Calculated properties

| compound | symmetry | theory | remark | energy relative to the composition-weighted average of Nb₂O₅ and V₂O₅ in their C2/c forms [meV/atom] |
|---|---|---|---|---|
| NbO₁₀V₃ | P1 | LAK | doubtful: it includes the strain energy of another functional's geometry | 5.080 |
| NbO₅V | P1̄ | LAK | doubtful: it includes the strain energy of another functional's geometry | 8.940 |